Computed values

Calculations on ordered In$_{0.5}$Al$_{0.5}$P$_{0.5}$As$_{0.5}$ (space group #25) with PBEsol yield a hole eff. mass (directional harmonic avg.) of 0.180 m0. With WC, we obtain for ordered MgCu$_2$Si$_{0.5}$Ge$_{0.5}$S$_3$Se (space group #8) (at 5 GPa) a hole eff. mass (directional harmonic avg.) of 0.498 m0. Calculations on ordered PbZnS$_{0.5}$Se$_{1.5}$ (space group #160) with PBEsol yield a hole eff. mass (directional harmonic avg.) of 0.528 m0. With PBEsol, we obtain for Al6 Ba4 O12 S1 (space group #217) (remark: doubtful) a hole eff. mass (directional harmonic avg.) of 5.711 m0. With HSE06, we obtain for double perovskite Sr$_2$AlNbO$_6$ (-1.5% biaxial strain in the (001) plane) (remark: doubtful) a hole eff. mass (directional harmonic avg.) of 1.118 m0. With r2SCAN, we obtain for CsCdZn3As3 (space group Pmm2) (remark: doubtful: the gap is so narrow that the bands may be inverted) a hole eff. mass (directional harmonic avg.) of 0.276 m0. Calculations on Rb2LiAuH6 (space group I4/mmm) with PBEsol yield a hole eff. mass (directional harmonic avg.) of 0.765 m0. With optPBE-vdW, we obtain for ordered In$_{0.6}$Al$_{0.4}$P (space group #160) a hole eff. mass (directional harmonic avg.) of 0.245 m0. Calculations on SrSn2Se3 (space group Immm) with mBJ yield a hole eff. mass (directional harmonic avg.) of 0.176 m0. Calculations on the magnesium manganese selenide MgMnSe$_2$ (space group #115) (+1% biaxial strain in the (001) plane) with TASK yield a hole eff. mass (directional harmonic avg.) of 0.515 m0 and a max. atomic spin moment m$_s$ of 4.467 μ_B. With GAM, we obtain for the scandium indium oxide ScInO$_3$ (space group #10) (on the lattice of GaInO3) (remark: doubtful) a hole eff. mass (directional harmonic avg.) of 1.998 m0. Calculations on B3 MgTe (at 1.5 GPa) with MGGAC yield a hole eff. mass (directional harmonic avg.) of 0.537 m0. Calculations on double perovskite Ba$_2$YSbO$_6$ (space group #225) with PBEsol (remark: doubtful) yield a hole eff. mass (directional harmonic avg.) of 1.256 m0. With r2SCAN, we obtain for Cd7 Se5 Te2 (space group #160) a hole eff. mass (directional harmonic avg.) of 0.320 m0. With r2SCAN, we obtain for Pb4 Se1 Sn1 Te4 (space group #139) a hole eff. mass (directional harmonic avg.) of 0.112 m0 and a median energy of optical excitations of 2.254 eV. With SCAN, we obtain for B2 O7 Pb2 Si1 (space group #113) a hole eff. mass (directional harmonic avg.) of 1.792 m0. With r2SCAN, we obtain for As1 Nb1 O5 (space group #129) (remark: doubtful) a hole eff. mass (directional harmonic avg.) of 2.281 m0. With rVV10, we obtain for C$_8$H$_6$S$_2$ (space group #14) (-1.5% uniaxial strain along [001]) a hole eff. mass (directional harmonic avg.) of 4.248 m0, an E$_{strain}$ of -0.018 meV atom⁻¹ and a uniaxial normal stress (compression negative) of -0.010 GPa. With r2SCAN+rVV10, we obtain for C$_{10}$H$_4$O$_2$Se$_4$ (space group #2) (on the lattice of C10H4O2S4) a hole eff. mass (directional harmonic avg.) of 1.753 m0. With PBEsol, we obtain for Ag2 Al1 Ga1 Ge1 O6 (space group #5) a hole eff. mass (directional harmonic avg.) of 1.958 m0 and a median energy of optical excitations of 7.322 eV. Calculations on ordered GeS$_{0.25}$Se$_{0.75}$ (space group #6) (+1% uniaxial strain along [010]) with r2SCAN+rVV10 yield a hole eff. mass (directional harmonic avg.) of 1.281 m0, an E$_{strain}$ of 0.435 meV atom⁻¹ and a uniaxial normal stress (compression negative) of 0.574 GPa. With PBEsol, we obtain for the tungsten oxide WO$_3$ (space group #221) (remark: doubtful) a hole eff. mass (directional harmonic avg.) of 1.699 m0. Calculations on Bi1 F1 O1 (space group #166) (+4.5% shear strain between [1-100] and [0001]) with PBEsol+D3 yield a hole eff. mass (directional harmonic avg.) of 1.532 m0, an E$_{strain}$ of 4.018 meV atom⁻¹ and a σ$_{shear}$ of 1.883 GPa. Calculations on CaInCuS3 (space group Cmcm) with r2SCAN (remark: doubtful) yield a hole eff. mass (directional harmonic avg.) of 1.712 m0. Calculations on C22 Cl14 (space group #12) with r2SCAN+rVV10 yield a hole eff. mass (directional harmonic avg.) of 0.887 m0. Calculations on O2 Pb4 Se1 Te1 (space group #38) with r2SCAN (remark: doubtful) yield a hole eff. mass (directional harmonic avg.) of 0.474 m0. Calculations on C$_5$H$_5$NO$_3$ (space group #2) with optPBE-vdW (remark: doubtful) yield a hole eff. mass (directional harmonic avg.) of 5.056 m0. With r2SCAN, we obtain for Ag4 O4 S1 Te1 (space group #198) (at 20 GPa) a hole eff. mass (directional harmonic avg.) of 2.270 m0. Calculations on R-Nb$_2$O$_5$ (+1.2% uniaxial strain along [001]) with vdW-DF3-opt1 yield a hole eff. mass (directional harmonic avg.) of 1.929 m0, an E$_{strain}$ of 1.208 meV atom⁻¹ and a uniaxial normal stress (compression negative) of 2.409 GPa. With MS2, we obtain for NaCaSb (space group F-43m) a hole eff. mass (directional harmonic avg.) of 1.740 m0 and a median energy of optical excitations of 3.855 eV. With r2SCAN+D4, we obtain for C$_5$H$_{12}$N$_2$S (space group #14) (at 2 GPa) a hole eff. mass (directional harmonic avg.) of 3.086 m0. Calculations on Cd3 S2 Te1 (space group #8) (+1.5% biaxial strain in the (001) plane) with PBEsol yield a hole eff. mass (directional harmonic avg.) of 0.202 m0, an E$_{strain}$ of 2.970 meV atom⁻¹ and an average in-plane normal stress (+ tensile, − compressive) of 1.284 GPa.